| crystal | symmetry | case | observed | functional | remark | result |
|---|---|---|---|---|---|---|
| TaTi2C3 | P-3m1 | N substituting for C (next to 3 Ta and 3 Ti), 1 in 12 | - | DFT (r2SCAN) | - | lattice constant a 3.096 Å; lattice constant c 7.549 Å; mean distance from the doped site to its 6 nearest neighbours 2.213 Å; change in volume per atom -0.423 % |
| Mn4GeS8 | R-3m | - | - | DFT-PBEsol | - | density of states within about 0.4 eV of the Fermi level 0.488 states/eV per atom; spin polarisation near the Fermi level -46.51 %; largest spin moment on one atom 3.084 μB |
| YGe2NbO6 | Amm2 | (010) surface, 9.3 Å film | - | r2SCAN+D3(BJ)-ATM | - | theoretical band gap 3.25 eV |
| BaTeSe(100) surface | Imm2 | t_film = 8.7 Å | - | hybrid DFT (HSE06) | doubtful | work function 4.70 eV |
| TiRuRhAl(110) surface | F-43m | t_film = 4.3 Å | - | DFT (r2SCAN) | - | density of states within about 0.2 eV of the Fermi level 0.640 states/eV per atom |
| ordered PbS0.2Se0.4Te0.4(010) surface | C2/m | t_film = 4.4 Å | - | optPBE-vdW | - | ionization potential 4.84 eV |
| Rb2As3 | Fmmm | - | - | RS-DDH | - | theoretical widest gap near the Fermi level 1.325 eV; theoretical gap between filled and empty levels 1.325 eV |
| Y2SnC | P63/mmc | - | - | PET-OMat-S (machine-learned potential) | without LO-TO splitting | highest zone-center phonon frequency 456 cm⁻¹ |
| MgAu5Cu4 | P4/mmm | neutral v_Cu (next to 8 Au and 6 Cu), 40-atom supercell, elemental reference states | - | DFT-PBEsol | - | formation energy 0.66 eV |
| scrutinyite-type tin dioxide(110) surface | - | t_film = 11.0 Å | SnO2 (P42/mnm): electron affinity 4.8 eV | DFT (LDA) | - | electron affinity 6.51 eV |
| Ba2SrPt7B2 | C2/m | - | - | BEEF-vdW | - | density of states within about 0.4 eV of the Fermi level 0.253 states/eV per atom |
| Zr3MoRh2 | P-3m1 | Au_Rh (site 1 of 3), 1 in every 12 substituted | - | vdW-DF-cx | doubtful: it includes the strain energy of another functional's geometry | substitution energy 0.80 eV |
| Pd6NiAl2 | - | film with its surfaces parallel to the (001) planes, approximately 12 Å in thickness, {110}-oriented with respect to the parent tetragonal axes | - | hybrid DFT (HSE06) | - | density of states within about 0.2 eV of the Fermi level 0.326 states/eV per atom |
| Cu2ZrTe3 | C2/m | Bi substituting for Te (next to 2 Cu and 2 Zr), 1 in 12 | - | DFT (r2SCAN) | - | lattice constant a 20.57 Å; lattice constant b 4.054 Å; lattice constant c 7.369 Å; mean distance from the doped site to its 4 nearest neighbours 2.824 Å; change in volume per atom -0.608 % |
| HfPdGe | P31m | Sb substituting for Ge (next to 6 Hf and 3 Pd), 1 in 9 | - | DFT (r2SCAN) | - | lattice constant a 6.772 Å; lattice constant c 3.881 Å; mean distance from the doped site to its 9 nearest neighbours 2.816 Å; change in volume per atom 1.663 % |
| ordered Cd0.5Zn0.5Se0.875Te0.125 | Pmm2 | neutral Zn_i, 32 atoms per supercell | - | hybrid DFT (HSE06) | - | theoretical widest gap near the Fermi level 0.918 eV; theoretical gap between filled and empty levels 0.398 eV |
| ordered Ga0.75Al1.25NP | Pm | neutral v_P (site 1 of 4), 32 atoms per supercell | - | DFT (r2SCAN) | - | mean outward shift of the defect site's first shell of neighbours -0.145 Å; largest shift of a host atom 0.345 Å |
| 2H-copper aluminum oxide(10-10) surface | - | t_film = 9.9 Å | - | BEEF-vdW | - | theoretical band gap 1.51 eV |
| CdIn2Sn6 | Immm | - | - | SevenNet-0 (machine-learned potential) | - | formation energy 0.02 eV per atom |
| Ru5Rh | C2/m | neutral Ru vacancy (site 5 of 5), 36-atom cell, Rh-rich | - | DFT (r2SCAN) | - | formation energy 2.87 eV |
| Cr2FeAl(110) surface | F-43m | t_film = 4.0 Å | - | WC | doubtful | net magnetic moment 0.56 μB per atom |
| CaMgP2Se6 | - | 2D slab | - | HISS | - | theoretical widest gap near the Fermi level 3.535 eV; theoretical gap between filled and empty levels 3.535 eV |
| LaYSbTe | R3m | Pb_Sb, 1 in every 7 substituted | - | DFT (r2SCAN) | - | lattice constant a 4.500 Å; lattice constant c 22.11 Å; mean distance from the doped site to its 6 nearest neighbours 3.140 Å; change in volume per atom 0.431 % |
| CuAl2-type AgIn2 | - | - | - | BEEF-vdW | doubtful: it includes the strain energy of another functional's geometry | formation energy 0.01 eV per atom |
| Sc3Ni8In | P3m1 | neutral Ni vacancy (site 1 of 4), 36-atom cell, from the pure elements | - | r2SCAN+rVV10 | - | formation energy 1.99 eV |
| GaAlBAs3 | Cm | neutral B interstitial, 36-atom cell | - | DFT (LDA) | doubtful | net spin moment of the cell 0.163 μB; largest spin moment on one atom 0.025 μB |
| Sc4GeSe3 | I4/mmm | neutral v_Se (site 1 of 2), 32-atom supercell, elemental reference states | - | mBEEF | doubtful: it includes the strain energy of another functional's geometry | formation energy 3.85 eV |
| Ru2IrSi3 | P4/mmm | - | - | optB86b-vdW | - | density of states within about 0.2 eV of the Fermi level 0.511 states/eV per atom |
| WTiO4 | - | (110) film, about 7 Å thick ({100} on the underlying tetragonal axes) | - | DFT (r2SCAN) | - | work function 4.75 eV |
| CuP2O4H4 | P21/c | neutral H_i, 44-atom supercell, elemental reference states | - | r2SCAN+D3(BJ) | - | formation energy 0.48 eV |
| Ta5Mo2(001) surface | C2/m | t_film = 21.5 Å | - | DFT (r2SCAN) | - | density of states within about 0.2 eV of the Fermi level 0.806 states/eV per atom |
| Ba2SiTe4 | Ama2 | - | - | SCAN | - | mean electron effective mass 0.41 electron masses |